First-principles data

[HSE] Al5P2Sb3 [Imm2]: computed smallest direct gap = 1.028 eV